Simulation summary

Pt2Pd2GeSi [Cm] / r2SCAN+rVV10 / electronic DOS in a window of about ±0.4 eV centered on the Fermi energy: 0.314 states/eV per atom